First-principles data

An O atom (bonded to 2 In and 1 Ga at 1.82 to 2.07 Å) in amorphous In-Ga-O with In:Ga = 2:1 (defect-free, quenched sample 4) was studied in HSE06 on r²SCAN geometries (remark: such values missed their lab check; a learned potential made the glass), where its quadrupole coupling C_Q of ¹⁷O equals 5.32 MHz.

An O atom (bonded to 4 Zn; 2.88 Å from the defect) at an O vacancy with one H 2.3 Å away (charge -1; as H on metal; the missing O was bonded to 1 In and 4 Zn; the metals nearest to the vacant site are Zn at 1.5 Å, Zn at 1.7 Å, Zn at 2.0 Å, Zn at 2.4 Å and In at 2.4 Å) in amorphous In-Zn-O with In:Zn = 1:5 was studied in LAK on r²SCAN geometries (remark: such values missed their lab check; a learned potential made the glass; it may ionize in a larger cell; metals trap two of the electrons, and in HSE06 such forms are almost never as stable as charge +1), where its quadrupole coupling C_Q of ¹⁷O equals 2.24 MHz.

An O atom (bonded to 3 Ga; 3.19 Å from the defect) at an O vacancy holding two H (charge 0; as two H on metals; the missing O was bonded to 3 Ga; nearest metals Ga at 1.7 Å, Ga at 1.9 Å, Ga at 2.1 Å, Zn at 2.9 Å and Ga at 3.0 Å) in amorphous Ga-Zn-O with Ga:Zn = 5:1 was studied in LAK on r²SCAN geometries (remark: such values missed their lab check; a learned potential made the glass), where its quadrupole coupling C_Q of ¹⁷O equals 5.56 MHz.

An O atom (bonded to 3 In at 2.00 to 2.07 Å) in amorphous In-Ga-Zn-O (In:Ga:Zn = 3:2:1) (defect-free, quenched sample 5) was studied in r²SCAN (remark: such values missed their lab check; a learned potential made the glass), where its quadrupole coupling C_Q of ¹⁷O equals 5.99 MHz and its field-gradient asymmetry η equals 0.11.

An O atom (bonded to 3 Ga at 1.85 to 1.86 Å) in amorphous In-Ga-O with In:Ga = 1:5 (defect-free, quenched sample 7) was studied in r²SCAN (remark: such values missed their lab check; a learned potential made the glass), where its quadrupole coupling C_Q of ¹⁷O equals 6.86 MHz and its field-gradient asymmetry η equals 0.44.

Within HSE06 on r²SCAN geometries, an O atom (bonded to 2 In and 2 Zn; 2.53 Å from the defect) at an O vacancy holding one H (charge +1; as H on metal; the missing O was bonded to 2 In and 2 Zn; nearest metals Zn at 2.0 Å, In at 2.1 Å, Zn at 2.1 Å, In at 2.5 Å and Zn at 2.9 Å) in amorphous In-Zn-O with In:Zn = 1:2 (remark: such values missed their lab check; a learned potential made the glass) is found to have a quadrupole coupling C_Q of ¹⁷O of -3.75 MHz.

Within HSE06 on r²SCAN geometries, an O atom (bonded to 1 In and 2 Ga; 3.84 Å from the defect) at two interstitial H from a split H2 (charge 0; as one H on metal and a hydroxyl; the metals nearest to either H are Zn at 1.9 Å, In at 1.9 Å, Ga at 2.4 Å, In at 2.5 Å and Zn at 3.2 Å) in amorphous InGaZnO4 with a low mass density of 4.75 g cm⁻³ (remark: such values missed their lab check; a learned potential made the glass) is found to have a quadrupole coupling C_Q of ¹⁷O of 4.27 MHz.

Within HSE06 on r²SCAN geometries, an O atom (bonded to 1 In and 2 Ga at 1.84 to 2.24 Å) in amorphous In-Ga-Zn-O (In:Ga:Zn = 1:4:1) (defect-free, quenched sample 8) (remark: such values missed their lab check; a learned potential made the glass) is found to have a quadrupole coupling C_Q of ¹⁷O of 4.30 MHz.

An O atom (bonded to 2 In and 1 Ga at 1.95 to 2.11 Å) in amorphous In-Ga-O with In:Ga = 3:1 (defect-free, quenched sample 7) was studied in HSE06 on r²SCAN geometries (remark: such values missed their lab check; a learned potential made the glass), where its quadrupole coupling C_Q of ¹⁷O equals 4.70 MHz.

Within r²SCAN, an O atom (bonded to 4 In; 3.09 Å from the defect) at an O vacancy holding two H (charge 0; as two H on metals; the missing O was bonded to 2 In and 1 Ga; nearest metals In at 1.8 Å, Ga at 2.0 Å, In at 2.9 Å, Zn at 3.1 Å and In at 3.3 Å) in amorphous In-Ga-Zn-O (In:Ga:Zn = 3:1:1) (remark: such values missed their lab check; a learned potential made the glass; includes a lasting rearrangement of the glass; the sign means little, as η is near 1) is found to have a quadrupole coupling C_Q of ¹⁷O of 1.54 MHz and a field-gradient asymmetry η of 0.90.

Within LAK on r²SCAN geometries, an O atom (bonded to 1 Ga and 3 Zn; 3.24 Å from the defect) at an O vacancy (charge 0; the missing O was bonded to 2 Ga and 2 Zn; nearest metals Ga at 1.5 Å, Zn at 1.5 Å, Ga at 1.9 Å, Zn at 2.9 Å and Ga at 3.5 Å) in amorphous Ga-Zn-O with Ga:Zn = 1:2 (remark: such values missed their lab check; a learned potential made the glass) is found to have a quadrupole coupling C_Q of ¹⁷O of 2.62 MHz.

An O atom (bonded to 2 Ga and 1 Zn; 2.64 Å from the defect) at interstitial H (charge -1; as a hydroxyl; nearest metals Ga at 2.4 Å, Ga at 2.4 Å, Ga at 2.6 Å, Ga at 2.9 Å and Ga at 3.0 Å) in amorphous Ga-Zn-O with Ga:Zn = 2:1 was studied in LAK on r²SCAN geometries (remark: such values missed their lab check; a learned potential made the glass; metals trap two of the electrons; includes a lasting rearrangement of the glass), where its quadrupole coupling C_Q of ¹⁷O equals 4.37 MHz.

An O atom (neighbours In at 2.04 Å (which has 5 O), In at 2.12 Å (5 O), In at 2.27 Å (6 O), Zn at 2.35 Å (5 O); 2.58 Å from the defect) at an O vacancy (charge +2; the missing O was bonded to 3 In and 1 Zn; nearest metals Zn at 2.1 Å, In at 2.4 Å, In at 2.5 Å, In at 2.6 Å and In at 3.1 Å) in amorphous In-Zn-O with In:Zn = 5:1 was studied in HSE06 on r²SCAN geometries (remark: such values missed their lab check; a learned potential made the glass), where its quadrupole coupling C_Q of ¹⁷O equals -4.01 MHz and its field-gradient asymmetry η equals 0.66.

An O atom (bonded to 3 In and 1 Zn at 1.95 to 2.28 Å) in amorphous In-Zn-O with In:Zn = 2:1 (defect-free, quenched sample 3) was studied in r²SCAN (remark: such values missed their lab check; a learned potential made the glass), where its quadrupole coupling C_Q of ¹⁷O equals -1.13 MHz and its field-gradient asymmetry η equals 0.62.

An O atom (bonded to 4 Zn; 3.69 Å from the defect) at an O vacancy (charge 0; the missing O was bonded to 1 Ga and 2 Zn; nearest metals Zn at 1.6 Å, Zn at 1.6 Å, Ga at 1.6 Å, Zn at 3.2 Å and Zn at 3.4 Å) in amorphous Ga-Zn-O with Ga:Zn = 1:5 was studied in LAK on r²SCAN geometries (remark: such values missed their lab check; a learned potential made the glass), where its quadrupole coupling C_Q of ¹⁷O equals 2.08 MHz.

An O atom (bonded to 4 Ga; 2.78 Å from the defect) at an O vacancy holding one H (charge -1; as H on metal; the missing O was bonded to 3 Ga; nearest metals Ga at 1.4 Å, Ga at 1.5 Å, Ga at 2.6 Å, Ga at 2.8 Å and Ga at 3.4 Å) in Ga2O3 with an amorphous structure was studied in r²SCAN (remark: such values missed their lab check; a learned potential made the glass; the structure isn't a minimum in HSE06; metals trap two of the electrons), where its quadrupole coupling C_Q of ¹⁷O equals -2.03 MHz and its field-gradient asymmetry η equals 0.67.